Task: estimate the r2SCAN+rVV10 result for anatase TiO2 with 1 Sb for Ti and 1 N for O in 16 formula units (lowest arrangement found, stress-free, space group Pm, the ideal anatase cell's axes a ≤ b) (remark: this method missed its lab check).
Answer: soft-mode wavenumber along a 251 cm⁻¹, polar soft-mode frequency ωSM along b 248 cm⁻¹, frequency of the c-polarised soft phonon 329 cm⁻¹, relative contribution of the soft mode to the lattice dielectric constant along a 0.62, soft-mode share of the b-axis lattice permittivity 0.65 and fraction of the c-axis ionic permittivity due to the soft mode 0.24

Q: What does r2SCAN+rVV10 give for a cell of 16 MgO formula units in the NaCl structure with 4 Zn substituting for Mg (one quasi-random cell, stress-free, space group Fmm2, pseudocubic axes a ≤ b ≤ c) (remark: this method missed its lab check)?
A: The soft-mode wavenumber along a is 375 cm⁻¹, the polar soft-mode frequency ωSM along b is 395 cm⁻¹, the frequency of the c-polarised soft phonon is 395 cm⁻¹, the relative contribution of the soft mode to the lattice dielectric constant along a is 0.12, the soft-mode share of the b-axis lattice permittivity is 0.28 and the fraction of the c-axis ionic permittivity due to the soft mode is 0.28.